When the reaction O-SiHCl2* + H2O2 → O-SiHCl(OOH)* + HCl (co-reactant's ligand exchange; following O-H* + SiHCl3 → O-SiHCl2* + HCl; the grafted Si is bonded to one O of the surface) on α-cristobalite SiO2(101) with 4.9 single silanols per nm² (1.63 nm² cell) is calculated with HSE06-D3(BJ)//r2SCAN+rVV10 with a ωB97M-V cluster correction (remark: r2SCAN+rVV10 missed its lab check on barriers; a higher saddle may lie on the way), the transition-state energy above the adsorbed reactants is 0.68 eV, the energy of the transition state with respect to the infinitely separated reactants is 0.08 eV and the reverse activation barrier E_a,r with respect to the adsorbed products is 0.52 eV.